{"compound": "LiHg2TlS4", "space_group": "I-42m", "method": "DFT-r2SCAN", "hole effective mass mh* harmonically averaged over directions [m0]": 0.299}
{"compound": "SrCa2As2", "space_group": "P-3m1", "method": "DFT-r2SCAN", "wavenumber of the lowest-lying optical phonon at the Brillouin zone centre (negative if imaginary) [cm-1]": 97.98, "mean clamped-ion dielectric constant": 6.425, "mean long-wavelength refractive index": 2.535, "birefringence Δn (ne − no)": 0.080}